With ωB97M-V//ωB97X-D3(BJ), we obtain for the gas-phase dissociation CF3OO⁺ (in loosely held pieces) → CF3⁺ + O2 (parent molecule: trifluoromethylperoxyl radical) (remark: not checked against measurements) a reaction energy for dissociation at 0 K of 0.23 eV.
Calculations on the gas-phase dissociation Ga(NMe2)3⁻ → Ga(NMe2)2⁻ + NMe2 with ωB97M-V//ωB97X-D3(BJ) (remark: not checked against measurements) yield a reaction energy for dissociation at 0 K of 1.56 eV.
With ωB97M-V//ωB97X-D3(BJ), we obtain for the gas-phase dissociation SiCl2(NMe3)⁺ → SiCl2 + NMe3⁺ (remark: not checked against measurements) a reaction energy for dissociation at 0 K of 1.46 eV.
Calculations on RuI(CO)₃⁻(g) → Ru(CO)₃(g) + I⁻(g) with ωB97M-V//ωB97X-D3(BJ) (remark: not checked against measurements; unsure, as CCSD(T) disagrees) yield a reaction energy for dissociation at 0 K of 2.30 eV.
With ωB97M-V//ωB97X-D3(BJ), we obtain for the gas-phase dissociation SiH3(Me-amd)⁻ → SiH2(Me-amd) + H⁻ (Me-amd: N,N'-dimethylacetamidinato) (remark: not checked against measurements; the ion is at best metastable; a dipole-bound anion wouldn't show in this basis) a reaction energy for dissociation at 0 K of 2.40 eV.
With ωB97M-V//ωB97X-D3(BJ), we obtain for the gas-phase Cl-loss channel [SiH₂ClBr]⁺ → [SiH₂Br]⁺ + Cl (remark: not checked against measurements) a reaction energy for dissociation at 0 K of 1.75 eV.
Calculations on the gas-phase dissociation TiCl3(SMe)⁺ → TiCl3 + SMe⁺ with ωB97M-V//ωB97X-D3(BJ) (remark: not checked against measurements; unsure, as CCSD(T) disagrees) yield a reaction energy for dissociation at 0 K of 2.39 eV.
Calculations on InI₂⁻(g) → InI(g) + I⁻(g) with ωB97M-V//ωB97X-D3(BJ) (remark: not checked against measurements) yield a reaction energy for dissociation at 0 K of 1.30 eV.
Calculations on the gas-phase dissociation GeCl4(PMe3)⁺ (in loosely held pieces) → GeCl3(PMe3)⁺ + Cl with ωB97M-V//ωB97X-D3(BJ) (remark: not checked against measurements) yield a reaction energy for dissociation at 0 K of 1.54 eV.
With ωB97M-V//ωB97X-D3(BJ), we obtain for the gas-phase dissociation MoSF4⁺ (rearranged) → MoSF3 + F⁺ (remark: not checked against measurements; unsure, as CCSD(T) disagrees) a reaction energy for dissociation at 0 K of 10.90 eV.
With ωB97M-V//ωB97X-D3(BJ), we obtain for the gas-phase dissociation V(iPr)Cl3⁻ → V(iPr)Cl2⁻ (rearranged) + Cl (remark: not checked against measurements) a reaction energy for dissociation at 0 K of 4.58 eV.
Calculations on the gas-phase dissociation GeMe3(OMe)⁺ → GeMe2(OMe) + CH3⁺ with ωB97M-V//ωB97X-D3(BJ) (remark: not checked against measurements) yield a reaction energy for dissociation at 0 K of 4.27 eV.
With ωB97M-V//ωB97X-D3(BJ), we obtain for the gas-phase H-loss channel [CH₂ClI]⁺ → [CHClI]⁺ + H (remark: not checked against measurements) a reaction energy for dissociation at 0 K of 2.40 eV.
Calculations on the gas-phase dissociation Si(O)Me⁺ → SiMe + O⁺ with ωB97M-V//ωB97X-D3(BJ) (remark: not checked against measurements) yield a reaction energy for dissociation at 0 K of 11.77 eV.
Calculations on the gas-phase dissociation Se(OEt)⁻ → Se⁻ + OEt with ωB97M-V//ωB97X-D3(BJ) (remark: not checked against measurements; a structure keeps a stray imaginary mode) yield a reaction energy for dissociation at 0 K of 2.16 eV.
Calculations on the gas-phase dissociation SiF4(NHMe2)⁻ (in loosely held pieces) → SiF3(NHMe2) + F⁻ with ωB97M-V//ωB97X-D3(BJ) (remark: not checked against measurements; the ion is at best metastable; a dipole-bound anion wouldn't show in this basis) yield a reaction energy for dissociation at 0 K of 2.91 eV.
Calculations on the breakup of the free negative ion GaO₂⁻ into GaO⁻ and O fragments with ωB97M-V//ωB97X-D3(BJ) (remark: not checked against measurements) yield a reaction energy for dissociation at 0 K of 4.42 eV.
With ωB97M-V//ωB97X-D3(BJ), we obtain for the breakup of the free negative ion SnF₃(OH)⁻ into SnF₂(OH)⁻ and F fragments (remark: not checked against measurements) a reaction energy for dissociation at 0 K of 2.96 eV.
Calculations on gas-phase cleavage of Ir(CO)(N₂)⁺ into Ir(CO) and N₂ with charge retention on N₂ with ωB97M-V//ωB97X-D3(BJ) (remark: not checked against measurements; unsure, as CCSD(T) disagrees) yield a reaction energy for dissociation at 0 K of 8.89 eV.
Calculations on the gas-phase dissociation ZnMe(OiPr)⁺ → Zn(OiPr)⁺ + CH3 with ωB97M-V//ωB97X-D3(BJ) (remark: not checked against measurements) yield a reaction energy for dissociation at 0 K of 2.51 eV.
With ωB97M-V//ωB97X-D3(BJ), we obtain for BiOF⁻(g) → BiF(g) + O⁻(g) (remark: not checked against measurements) a reaction energy for dissociation at 0 K of 3.84 eV.
Calculations on the gas-phase dissociation ZrCpF⁻ → ZrCp + F⁻ with ωB97M-V//ωB97X-D3(BJ) (remark: not checked against measurements; a ground state's spin is unsure) yield a reaction energy for dissociation at 0 K of 4.07 eV.
Calculations on the gas-phase dissociation InMe2(CH2SiMe3)⁻ → InMe(CH2SiMe3)⁻ + CH3 with ωB97M-V//ωB97X-D3(BJ) (remark: not checked against measurements) yield a reaction energy for dissociation at 0 K of 1.68 eV.
Calculations on the gas-phase dissociation Me2S⁺ → SMe⁺ + CH3 (parent molecule: dimethyl sulfide) with ωB97M-V//ωB97X-D3(BJ) (remark: not checked against measurements) yield a reaction energy for dissociation at 0 K of 3.74 eV.
With ωB97M-V//ωB97X-D3(BJ), we obtain for the gas-phase dissociation CoMe⁻ → Co⁻ + CH3 (remark: not checked against measurements; a ground state's spin is unsure) a reaction energy for dissociation at 0 K of 2.12 eV.
Calculations on the gas-phase dissociation dmap⁺ (rearranged) → (CH3)2NCH2CHCH3⁺ (rearranged) + O (parent molecule: 1-dimethylamino-2-propoxyl radical) with ωB97M-V//ωB97X-D3(BJ) (remark: not checked against measurements) yield a reaction energy for dissociation at 0 K of 4.08 eV.
Calculations on the breakup of the free negative ion SnOCl₂⁻ into SnCl₂⁻ and O fragments with ωB97M-V//ωB97X-D3(BJ) (remark: not checked against measurements) yield a reaction energy for dissociation at 0 K of 3.66 eV.
Calculations on the gas-phase dissociation Mo(N2)⁻ → Mo⁻ + N2 with ωB97M-V//ωB97X-D3(BJ) (remark: not checked against measurements) yield a reaction energy for dissociation at 0 K of 0.03 eV.
With ωB97M-V//ωB97X-D3(BJ), we obtain for the gas-phase dissociation GaBr3(NHMe2)⁻ → GaBr2(NHMe2)⁻ + Br (remark: not checked against measurements) a reaction energy for dissociation at 0 K of 2.24 eV.
Calculations on Br atom loss from the rearranged gas-phase AuBr₂⁺ ion to give AuBr⁺ with ωB97M-V//ωB97X-D3(BJ) (remark: not checked against measurements; includes a large, rough spin-orbit shift; a ground state's spin is unsure; the ion may have a lower form) yield a reaction energy for dissociation at 0 K of 1.69 eV.
With ωB97M-V//ωB97X-D3(BJ), we obtain for the gas-phase dissociation CrCp⁻ → Cr⁻ + Cp (remark: not checked against measurements) a reaction energy for dissociation at 0 K of 2.74 eV.
Calculations on gas-phase cleavage of YCl₃(OH₂)⁺ into YCl₃ and H₂O with charge retention on H₂O with ωB97M-V//ωB97X-D3(BJ) (remark: not checked against measurements) yield a reaction energy for dissociation at 0 K of 3.63 eV.